DFT results

1. wurtzite GaN, complex of an interstitial F atom and Mn substituting for Ga, charge +1, spin 1, about Cs symmetry, nucleus: Ga with 4 N at 1.93 to 2.01 Å, 3.24 Å from the atom with the most spin, mean of 2 alike: r2SCAN on HSE06 geometries (remark: may be spin-contaminated; the isotropic part lacks core polarization; in a test radical the isotropic part was over 25% off the all-electron value) isotropic hyperfine parameter a(⁶⁹Ga) 29.6 MHz, b(⁶⁹Ga) (axial hf term, A∥ = a + 2b) 2.10 MHz
2. β-Ga2O3 [C2/m], complex of the O self-interstitial and Ti substituting for Ga, charge 0, spin 1/2, on the Ga site with 6 O at a mean 2.00 Å, about C1 symmetry, nucleus: Ga with 4 O at 1.83 to 1.90 Å, 2.38 Å from the atom with the most spin: HSE06 hybrid DFT (remark: this charge is never the stable one; the isotropic part lacks core polarization) isotropic hyperfine parameter a(⁶⁹Ga) -35.2 MHz, b(⁶⁹Ga) (axial hf term, A∥ = a + 2b) -0.87 MHz